Simulation summary

- bond-breaking step MoO2I2* → MoO2I* + iodine adatom on molybdenum (321) with a preadsorbed NH density of 12.6 nm⁻², A = 1.11 nm²: RPBE//rev-vdW-DF2 energy of the activated complex relative to the reactant in the gas phase -1.85 eV, transition-state energy relative to that on the clean surface, both referenced to the gas phase 2.81 eV
- the reaction SiH4* → SiH3* + H* on Ir(211) precovered with 14.6 F per nm², 1.09 nm² cell: r²SCAN+rVV10//rev-vdW-DF2 (remark: the same calculation in rev-vdW-DF2 missed its lab check on clean surfaces' barriers; the layer has a lower arrangement that the search missed; counts from the reactant's rearranged layer; the top may be too high, as its layer is in a higher form than the reactant's; the barrier may be too low, as DFT didn't follow the whole path; any barrier to entering the layer is left out) energy of the activated complex relative to the reactant in the gas phase -0.84 eV
- splitting of surface-bound HCHO into surface-bound CH2 and O on the ruthenium (0001) surface already carrying 1.9 cyclopentadienyl ligands per square nanometer, A = 1.59 nm²: rev-vdW-DF2 (remark: this method missed its lab check on clean surfaces' barriers; any barrier to entering the layer is left out) energy of the activated complex relative to the reactant in the gas phase -0.50 eV
- CH3CH(CH3)OH(ad) → CH3CH(CH3)O(ad) + H(ad) on EtCp/Rh(111) (EtCp precoverage 1.9 × 10¹⁴ cm⁻²), A = 1.57 nm²: RPBE//rev-vdW-DF2 (remark: any barrier to entering the layer is left out) energy of the activated complex relative to the reactant in the gas phase 0.88 eV